Computed values

compound	symmetry	case	method	hole conductivity effective mass (directional harmonic mean) [m_e]
Pb2ZrSnO6 (lead zirconium tin oxide)	I4/m, no. 87	at 16 GPa	r2SCAN	0.770